With PBE0@PBE, we obtain for an isolated sheet of ILiO₄ (I4₁/a, No. 88) (number of layers: 3) an electron affinity of 5.60 eV.
Calculations on GeO₈Si₃ (P3m1, No. 156) with SevenNet-l3i5 (machine-learned potential) yield a volume of 18.2 Å³ per atom.